Computed values

Q: What does r²SCAN give for Na2SeO4 in Cmcm (-0.75% uniaxial strain along [010])?
A: The harmonic average of the effective mass of holes over crystal directions is 3.186 m_e, the strain energy per atom is 0.263 meV/atom and the axial stress under uniaxial loading (tensile positive) is -0.353 GPa.

Q: What does r²SCAN+rVV10 give for orthorhombic YScInN3 in Imm2, orthorhombic (remark: doubtful)?
A: The harmonic average of the effective mass of holes over crystal directions is 0.636 m_e.

Task: estimate the r²SCAN+D3(BJ) result for HfPtSe4 in P1.
Answer: harmonic average of the effective mass of holes over crystal directions 0.637 m_e and ΔE relative to the C2/m configuration 42.25 meV/atom

Task: estimate the r²SCAN+D3(BJ) result for C2N2Se in Cmce.
Answer: harmonic average of the effective mass of holes over crystal directions 1.687 m_e

Task: estimate the r²SCAN+D3(BJ) result for triclinic C9H6FNO3Se in P-1, triclinic (remark: doubtful).
Answer: harmonic average of the effective mass of holes over crystal directions 3.418 m_e

Q: What does mBEEF give for orthorhombic Rb4Mg2SnSi in Amm2, orthorhombic?
A: The harmonic average of the effective mass of holes over crystal directions is 1.492 m_e.

Q: What does r²SCAN give for hexagonal Ga4SiC4 in P63mc, hexagonal ((0001) biaxial strain, ε∥ = +1.5%, ε⊥ = 0)?
A: The harmonic average of the effective mass of holes over crystal directions is 0.461 m_e and the half-trace of the in-plane stress tensor (compression negative) is 6.667 GPa.

Q: What does HSE give for tetragonal Cs4RbAuO2Se in P4/mmm, tetragonal (remark: doubtful)?
A: The harmonic average of the effective mass of holes over crystal directions is 1.766 m_e.

Task: estimate the r²SCAN+rVV10 result for monoclinic PtSnSe3 in C2/m, monoclinic.
Answer: harmonic average of the effective mass of holes over crystal directions 0.888 m_e

Q: What does GGA-PBEsol give for triclinic Sc2GeSe4 in P-1, triclinic (remark: doubtful: the gap is so narrow that the bands may be inverted)?
A: The harmonic average of the effective mass of holes over crystal directions is 0.384 m_e.

Task: estimate the HSE result for tetragonal MgScAlTe4 in I-4, tetragonal (ε_[110] = -0.5%, uniaxial) (remark: doubtful).
Answer: harmonic average of the effective mass of holes over crystal directions 0.920 m_e

Task: estimate the r²SCAN result for Pb2Hg2ZnSe5 in I-4m2 (on the lattice of Cd2Hg2ZnSe5).
Answer: harmonic average of the effective mass of holes over crystal directions 1.292 m_e